[DFT (PBE)] TbMg9 in R-3m (remark: 4f moments left out): net magnetization = 0.00 Bohr magnetons per atom
[r2SCAN meta-GGA] europium iridium silicide EuIr2Si2 in I4/mmm: bulk elastic modulus = 144 GPa
[r²SCAN+rVV10] Zn(OH)2·3H2O in P1: calculated minimum vertical gap between the valence and conduction bands = 4.15 eV
[DFT (PBE)] MgV2O6 in C2/m: crystallographic density Dx = 2.71 g/cm³, energy relative to competing phases = -12 meV/atom, crystal binding energy relative to isolated atoms = 5.92 eV/atom
[r2SCAN meta-GGA] AgTeS in Cc: crystallographic density Dx = 5.57 g/cm³, energy relative to competing phases = 61 meV/atom, crystal binding energy relative to isolated atoms = 2.71 eV/atom
[r2SCAN meta-GGA] vanadium ruthenium phosphide VRuP in Pnma, spin polarization neglected: E_form = -0.75 eV/atom
[r²SCAN+U] calcium cobalt iron oxide Ca3CoFe4O12 in I41/acd: E_form = -2.01 eV/atom
[r2SCAN meta-GGA] potassium sodium thallium bromide KNa2TlBr4 in Imma: net magnetization = 0.00 Bohr magnetons per atom
[DFT (PBEsol)] magnesium rhenium silicide MgRe4Si2 in P42/mnm: atomic volume = 15.3 Å³ per atom
[r2SCAN meta-GGA] titanium technetium silicide TiTcSi in P-62m: atomic volume = 14.2 Å³ per atom
[DFT (PBEsol)] SmInSn2 intermetallic in P4/mmm: E_form = -0.55 eV/atom
[r²SCAN+U] RbV3(SO4)2(OH)6 in R-3m: E_form = -1.82 eV/atom
[r2SCAN meta-GGA] yttrium cobalt boride Y3Co13B2 in P6/mmm: atomic volume = 12.8 Å³ per atom
[r²SCAN+rVV10] titanium niobium carbide TiNb6C in I4/mmm: atomic volume = 16.3 Å³ per atom
[r2SCAN meta-GGA] PbAuF8 in C2/m: largest atomic magnetic moment = 0.43 μB, saturation magnetisation μ_0M_s = 0.00 T, ferromagnetic stabilization energy relative to the lowest competing magnetic order = -9 meV per magnetic atom
[r²SCAN+U] manganese niobium oxide MnNb3O6 in C2/m: largest atomic magnetic moment = 4.32 μB, saturation magnetisation μ_0M_s = 0.00 T, ferromagnetic stabilization energy relative to the lowest competing magnetic order = -20 meV per magnetic atom
[r2SCAN meta-GGA] LaFeAs2 in P21/m: E_form = -0.93 eV/atom
[r2SCAN meta-GGA] lutetium tantalum cobalt boride LuTaCo6B4 in P6/mmm, spin polarization neglected: E_form = -0.36 eV/atom
[rev-vdW-DF2] ZnGeAs2 in P-4m2: crystallographic density Dx = 5.19 g/cm³, energy relative to competing phases = 23 meV/atom; vs lab value: ZnGeAs2 (chalcopyrite, I-42d): density 5.32 g/cm³
[r²SCAN+U] lithium lanthanum titanium oxide LiLaTi2O6 in Pmc21: crystallographic density Dx = 4.75 g/cm³, energy relative to competing phases = 35 meV/atom
[r2SCAN meta-GGA] calcium chromium arsenide Ca2CrAs2 in Ibam: net magnetization = 0.00 Bohr magnetons per atom
[DFT (PBE)] lanthanum rhenium oxide La2ReO6 in I4/mmm: net magnetization = 0.04 Bohr magnetons per atom
[AFQMC on cohesion (against r²SCAN)] BaMg2O3 in Immm: change in cohesive energy on going from DFT to auxiliary-field QMC = -0.07 eV/atom
[r²SCAN+rVV10] lithium gadolinium bromide Li3GdBr6 in C2: atomic volume = 25.9 Å³ per atom